one additional Cl atom incorporated in an amorphous Ta50C25N25 matrix, mean over cells, without zero-point energy; r²SCAN (remark: not checked against measurements; a site's energy may be too low, if the glass itself settled; a most stable site has a host atom moved to another place, and a lower one may have been missed; the glass itself settled at a site, which makes this unsure; a learned potential made the glass); solution energy per atom at the most stable site relative to Cl2 gas: -0.67 eV
amorphous InGaZnO4 quenched at 270 K/ps, O atom (bonded to 2 In and 1 Zn; 2.84 Å from the defect) at an O vacancy with one H 2.1 Å away (charge -1; as H on metal; the missing O was bonded to 1 Ga and 3 Zn; the metals nearest to the vacant site are Ga at 1.7 Å, Zn at 1.8 Å, Zn at 2.0 Å, Zn at 2.6 Å and Zn at 2.7 Å); HSE06 on r2SCAN geometries (remark: such values missed their lab check; a learned potential made the glass; it may ionize in a larger cell; metals trap two of the electrons, and in HSE06 such forms are almost never as stable as charge +1; includes a lasting rearrangement of the glass); ¹⁷O C_Q: 3.82 MHz
amorphous In-Ga oxide (In:Ga = 1:5), Ga atom (bonded to 4 O; 3.76 Å from the defect) at an O vacancy holding one H (charge -1; as H on metal; the missing O was bonded to 3 Ga; nearest metals Ga at 1.4 Å, Ga at 1.9 Å, Ga at 2.0 Å, Ga at 3.2 Å and Ga at 3.5 Å); r²SCAN (remark: such values missed their lab check; a learned potential made the glass; metals trap two of the electrons, and in HSE06 such forms are almost never as stable as charge +1); C_Q(⁷¹Ga): 29.6 MHz; quadrupole asymmetry parameter η: 0.87
α-cristobalite SiO2(101) surface with 4.9 single silanol groups per nm², gain peak (mostly the symmetric N-C stretch of CH3 bonded to N) in the infrared difference spectrum (after less before, reacting groups only, field normal to the surface, 20 cm-1 line width) of the step Mg-O-H* + Hf(NMe2)4 → Mg-O-Hf(NMe2)3* + HNMe2 (earlier: MgCp2 binds at O-H and loses Cp as CpH, then H2O replaces the grafted group's Cp with OH, releasing CpH), 1.6 nm² cell; r2SCAN+rVV10 (remark: such values missed their lab check in r2SCAN+rVV10; other bonds also changed, which the equation doesn't show; the product may have lower forms); harmonic normal-mode frequency: 964 cm^-1
MoO2Br2 + SiI3 → MoO2Br + SiBrI3 reaction with all species adsorbed on Si-terminated Mo5Si3(110); harmonic transition-state theory on optB88-vdW//rev-vdW-DF2 (remark: the same calculation in rev-vdW-DF2 missed its lab check on barriers; close to its periodic image, so may depend on the cell's size; the barrier may be far too high, as the top wasn't joined to the reactant; no saddle, as the path falls straight to the products); log10 of the forward rate constant in s⁻¹ at 200 °C, per site at unit coverages: 9.3; log10 of the forward rate constant in s⁻¹ at 300 °C, per site at unit coverages: 10.0; log10 of the forward rate constant in s⁻¹ at 400 °C, per site at unit coverages: 10.6; 300 °C reverse rate constant per site at unit coverages, log10(k/s⁻¹): 6.4
zinc-blende SiGe (F-43m), complex of a P dopant on a Ge site and a Ge vacancy, an ordered alloy, net spin 0 μB at charge +1 and 1 μB at charge 0, in a metastable form at charge 0; DD-r2SCAN (remark: the same atoms are lower as another defect); ε(0/+) − Ev: 0.12 eV; Ec − ε(0/+): 0.98 eV
the reaction SiH3Cl* → SiH3* + Cl* on Si-terminated tetragonal WSi2(112) precovered with 4.0 N(CH3)2 per nm², 1.24 nm² cell; RPBE//rev-vdW-DF2 (remark: not checked against measurements); energy change of the surface reaction, each species adsorbed on its own: -0.04 eV
adsorbate-free Al(111), surface Al atom (bonded to 8 Al, and to Cl of the adsorbate; 0.1 Å above the adsorbate-free surface's top heavy atom) beside reacted ClF3 (split into Cl (on Al) and 3 × F (on Al)), coverage 0.91 per nm²; RPBE ΔSCF on r2SCAN+rVV10 geometries (remark: its lab check passed, but had no case like this; other products may be lower); Al 2p3/2 core-level binding energy (CLBE, Fermi-level reference, aligned to one measured peak): 73.07 eV; Al 2p3/2 chemical shift referenced to the substrate's own Al 2p3/2 line: 0.43 eV
zinc-blende gallium arsenide, native As interstitial, net spin 1 μB at charge 0 and 0 μB at charge -1, in a metastable form at charge 0; DD-r2SCAN (remark: such values missed their lab check); relaxation energy in charge state 0, from the equilibrium geometry of charge state -1: 0.28 eV; Huang–Rhys S of the final charge state 0 after a vertical transition at the geometry of charge state -1: 33; 1D effective phonon energy ħΩ, charge 0, 0/-1 CCD: 8 meV; relaxation energy in charge state -1, from the equilibrium geometry of charge state 0: 0.32 eV; Huang–Rhys S of the final charge state -1 after a vertical transition at the geometry of charge state 0: 25; 1D effective phonon energy ħΩ, charge -1, 0/-1 CCD: 12 meV
clean GaSb(110), reaction Sb2(g) → Sb2* (adsorption of a growth species), 1.58 nm² cell; r2SCAN+rVV10 (remark: not checked against measurements); Ead (< 0 for a bound adsorbate): -2.00 eV
ZnO (P63mc), interstitial Cu at the threading screw (c-type) dislocation, Burgers vector [0001], line along [0001], lowest core structure found, one defect per 10.4 Å of line; r²SCAN (remark: not checked against measurements); core-site defect level (+2/+1) above bulk Ev: 0.23 eV
V_Ga near the interface of SiO2 with the (1-100) face of GaN, 6.2 Å into the GaN from interface 2, at a site bonded to 4 N; HISS (remark: one site in one model; a broken-symmetry spin state; the same calculation in HSE06 missed its lab check); effective correlation energy U_eff at charge state 0: 0.24 eV
polar orthorhombic (Pca21) ZrO2 with uncompensated vacancies on 3.12% of the O sites, (111) film at -2% biaxial strain, Zr32O62 cell, uniform polarization reversal with oxygen crossing the cation planes, through Pbcm; r²SCAN (remark: the same calculation in r2SCAN+rVV10 missed its lab check; real films switch at far lower fields); intrinsic switching field from the maximum slope of the energy path, forward: 12.1 MV/cm; intrinsic coercive field for backward switching, from the steepest slope of the energy path: 12.4 MV/cm
glassy HfF4, ligand transfer F* + HCOOH → HCOO* + HF, which hands HCOO to a top Hf atom (originally bonded to 6 F), 1.39 nm² cell; RPBE//r2SCAN+rVV10 (remark: not checked against measurements; one site of one small amorphous model); binding energy of the reactant on the surface before reaction (negative if bound): -0.63 eV; ΔE_rxn (separated reactants → separated products): 0.23 eV; energy of reaction from the isolated reactants to the adsorbed products, without desorption: 0.11 eV; desorption energy (E_des) of the gas-phase product: 0.12 eV; E_rxn for the most stable form of the surface found, isolated reactants to isolated products: 0.22 eV
gaseous Cu(nacnac)(OH2), name: aqua(N,N'-dimethyl-2,4-pentanediiminato)copper; binary-encounter-Bethe (BEB) theory on Hartree-Fock orbitals with an ωB97M-V threshold (remark: not checked against measurements); electron-impact ionisation rate coefficient for Maxwellian electrons at kT = 2 eV: 1.7e-15 m³/s; electron-impact ionisation rate coefficient for Maxwellian electrons at kT = 3 eV: 8.1e-15 m³/s; electron-impact ionisation rate coefficient for Maxwellian electrons at kT = 5 eV: 3.9e-14 m³/s; electron-impact ionisation rate coefficient for Maxwellian electrons at kT = 10 eV: 1.8e-13 m³/s
a single Sn adatom on monolayer WS2, unreacted with the surface; r2SCAN+rVV10 (remark: this method missed its lab check); adsorption energy relative to the isolated gas-phase atom (positive = exothermic): 1.01 eV
Al3Zr (I4/mmm), free-standing 0.42 nm thick (110) film, D023 structure, 3 atomic layers, both faces Al-terminated, 300 K, current along [1-1-1]; RPBE on rescaled r2SCAN geometries (remark: not checked against measurements; partly reconstructed from the ideal cut); ballistic conductance per unit width: 1.52 G₀/nm; ballistic conductance per unit area: 0.275 ×10¹⁵ S/m²; (G_bal/A)/(G_bal/A)_bulk: 0.902; σ/σ_bulk in the constant relaxation time approximation with τ = τ_bulk: 0.518
zinc-blende gallium phosphide, C interstitial defect, charge +1, 1 unpaired electron, no free-carrier scattering, 1e20 defects/cm³; r2SCAN + T-matrix and Boltzmann transport (remark: this method missed its lab check on dopants that give free carriers; the defect's scattering is probably a little low; leaves out scattering by the defect's spin or reorientation); loss of lattice thermal conductivity (LTC) at 300 K: 65 %; extra thermal resistivity at T = 300 K: 18 m K/kW
Cu substituting for Si at the coincidence interface of tetragonal WSi2(110) with Ta-terminated WC-type TaN(0001), one solute atom per 0.71 nm², matched at 4:9 surface cells, rotated by 0.2°, TaN strained by 3.1% and 2.3%; RPBE (remark: the same calculation in r2SCAN missed its lab check; an idealized interface, with no sites tried inside the TaN; the conductor would break within itself first); Rice-Wang embrittlement energy per solute atom, signed negative for embrittlers and positive for cohesion enhancers, solute ending up on the WSi2 fracture surface: 0.08 eV
gas-phase ligand-exchange reaction ZrF4 + GeH4 → ZrHF3 + GeH3F; collision-limit rate theory on ωB97M-V//ωB97X-D3(BJ) (remark: not checked against measurements; no saddle was found, and the real rate may be far lower); upper-bound log₁₀[k∞(100 °C)/(cm³ molec⁻¹ s⁻¹)]: -31.1; upper-bound log₁₀[k∞(200 °C)/(cm³ molec⁻¹ s⁻¹)]: -26.2; upper-bound log₁₀[k∞(300 °C)/(cm³ molec⁻¹ s⁻¹)]: -23.0; upper-bound log₁₀[k∞(400 °C)/(cm³ molec⁻¹ s⁻¹)]: -20.8
the transition state in the aqueous oxidation of the Si-H bond of Si-H on the dimer of a nine-atom cage cut from Si(100) and capped with H (a cluster model of silicon) by peracetic acid with HF, 3 further explicit waters, etchant at 1 mol/L, its parts already together, one-step oxidation; at this point: Si-O forms, H-O forms, Si-H breaks, O-O breaks and 4 H transfers; B3LYP-D4/C-PCM; Si(central)–H(leaving) bond length: 1.559 angstrom; magnitude of the imaginary vibrational frequency: 583 cm^-1; r(Si–O, forming): 1.825 angstrom; angle of the bond being formed to the leaving-group bond: 63 deg
TiN(111)/orthorhombic Hf0.5Zr0.5O2/TiN(111) stack with 5.6 additional O atoms per nm², O atom (bonded to 2 Hf at 1.99 to 2.11 Å and 2 Zr at 2.14 to 2.82 Å; 3.3 Å from the defect's centre; 3.9 Å into the orthorhombic Hf0.5Zr0.5O2 from the electrode's outer plane that the polarization points towards) at N on O's site (1.5 Å outside the electrode's outer plane that the polarization points towards) in a stack; r²SCAN (remark: one small model of the interface; the oxide has a head-to-head domain wall); Bader charge on O in the ground state: -1.34 e; electron accumulation on the atom upon its core ionization, counted over bands within approx. 1 eV of the Fermi level: 0.00
amorphous Ga-Zn mixed oxide with a molar Ga-to-Zn ratio of 1:1, O atom (bonded to 2 Ga and 1 Zn; 3.12 Å from the defect) at an O vacancy (charge +2; the missing O was bonded to 2 Ga and 1 Zn; nearest metals Ga at 2.7 Å, Ga at 3.2 Å, Ga at 3.3 Å, Zn at 3.4 Å and Ga at 3.5 Å); LAK on r2SCAN geometries (remark: such values missed their lab check; a learned potential made the glass; includes a lasting rearrangement of the glass); ¹⁷O C_Q: 4.09 MHz
bare Rh(111) substrate, ordered monolayer of the carboxylic acid C5H10O2 (R-COOH → RCOO* + ½ H2, R = butyl), 4.6 molecules per nm², 2 per cell; rev-vdW-DF2 (remark: not checked against measurements); SAM formation energy per molecule vs the unfunctionalized surface and gas-phase precursor (negative if exothermic): -1.15 eV; area-normalized reaction energy with respect to the uncoated substrate and the vapor (negative values favorable): -5.3 eV/nm²; bare-surface work function Φ0: 5.46 eV